Formula, System, Theory, Remark, Gibbs energy change ΔG for forming the prereaction complex from the separated reactants at 25 °C [kJ mol⁻¹], Gibbs free energy change for forming the intermediate adduct from the separated reactants at 25 °C [kJ mol⁻¹], Gibbs free energy change from the separated reactants to the product complex at 25 °C [kJ mol⁻¹]
acid hydrolysis of the Si-O bond of Si(CH2NH2)(OH)2-OSiH3 by H3O⁺ in water (cluster model of a low-k film or silane monolayer), "3 further explicit waters, etchant at 1 mol/L, associative path", r2SCAN-D4/SMD//B3LYP-D4, this method missed its lab check, -46.9, 16.9, -34.6